Simulation summary

r2SCAN+rVV10 predicts that ordered Hf$_{0.5}$Ti$_{0.5}$Ge [Cmmm] (+3% [010] uniaxial strain) has an average DOS within approximately ±0.2 eV of the Fermi level of 0.407 states/eV per atom.

r2SCAN meta-GGA predicts that TaW$_{3}$Ag [Cm] (+2% strain along [001], no Poisson relaxation) (remark: doubtful: the average over energy may be far from the value at the Fermi level itself, and can even change the other way) has an average DOS within approximately ±0.2 eV of the Fermi level of 0.629 states/eV per atom.

DFT-LDA predicts that fluorite-type CoSi$_{2}$ [Fm$\bar{3}$m] (at 5 GPa) has an average DOS within approximately ±0.2 eV of the Fermi level of 0.324 states/eV per atom and a mean Fermi velocity ⟨v$_{F}$⟩ of 7.733 10⁵ m/s.

DFT (PBEsol) predicts that IrNi3Si2 [P-3m1] (on the lattice of CoNi3Si2) has an average DOS within approximately ±0.2 eV of the Fermi level of 0.371 states/eV per atom.

TPSS predicts that TaWCu$_{6}$ [P4/mmm] has an average DOS within approximately ±0.2 eV of the Fermi level of 0.566 states/eV per atom.

SCAN gives GaAlNAs [P3m1] an average DOS within approximately ±0.2 eV of the Fermi level of 0.087 states/eV per atom.

DFT (PBE) predicts that NaLiHg [P-6m2] (on the lattice of NaAuHg) has an average DOS within approximately ±0.2 eV of the Fermi level of 0.484 states/eV per atom, a mean Fermi velocity ⟨v$_{F}$⟩ of 7.109 10⁵ m/s, a G$_{VRH}$ of 8.48 GPa, a VRH Young's modulus of 22.47 GPa, an elastic modulus C$_{11}$ of 39.97 GPa and an elastic modulus C$_{12}$ of 17.99 GPa.

BLYP predicts that SrNb$_{2}$C$_{2}$ [P2/m] (biaxial ε$_{∥}$ = +1%, (010) plane) has an average DOS within approximately ±0.2 eV of the Fermi level of 0.570 states/eV per atom, an energy difference ΔE with respect to the unstrained lattice of 3.060 meV per atom and a mean in-plane stress σ$_{∥}$ (positive = tensile) of 2.530 GPa.

r2SCAN+D3(BJ) gives Ti$_{3}$Se$_{5}$Te [P3m1] (with the lattice vectors of Hf$_{3}$Se$_{5}$Te) (remark: doubtful) an average DOS within approximately ±0.2 eV of the Fermi level of 0.157 states/eV per atom.

DFT-LDA predicts that Li$_{2}$CdSnGe$_{2}$ [R3m] has an average DOS within approximately ±0.2 eV of the Fermi level of 0.173 states/eV per atom.

rev-vdW-DF2 predicts that PdTeSe [P3m1] (ε$_{biax}$ = +2% in the (11$\bar{2}$0) plane, all other strains zero) has an average DOS within approximately ±0.2 eV of the Fermi level of 0.490 states/eV per atom, an energy difference ΔE with respect to the unstrained lattice of 6.868 meV per atom and a mean in-plane stress σ$_{∥}$ (positive = tensile) of 2.294 GPa.

DFT (PBE) gives CdGeH$_{3}$F$_{3}$ [Pmmm] an average DOS within approximately ±0.2 eV of the Fermi level of 0.100 states/eV per atom.

DFT (PBEsol) predicts that TaNb$_{2}$P$_{3}$ [I4/mmm] has an average DOS within approximately ±0.2 eV of the Fermi level of 0.765 states/eV per atom.

r2SCAN meta-GGA predicts that TiSiCSn [Pmn2$_{1}$] has an average DOS within approximately ±0.2 eV of the Fermi level of 0.530 states/eV per atom.

WC predicts that a sheet of NbSTe has an average DOS within approximately ±0.2 eV of the Fermi level of 1.144 states/eV per atom.

r2SCAN meta-GGA gives rhombohedral Sb [R-3m] (+2% biaxial strain in the (0001) plane, other dimensions held) (remark: doubtful) an average DOS within approximately ±0.2 eV of the Fermi level of 0.049 states/eV per atom.